Simulation summary

PBEsol at r²SCAN's lattice predicts that C on O's site next to Sn on In's site in bixbyite In2O3 (Ia-3) (charge 0, C1 symmetry) has a C–Sn bond length at the defect of 2.119 Å.